Computed values

Q: What does LDA give for MgCd2Zn3O6 [P31m]?
A: The harmonic mean of the directional hole effective masses is 0.368 m_e and the ΔE_mix vs. P3m1 CdZnO2 and P3m1 MgZnO2 is -6.527 meV/atom.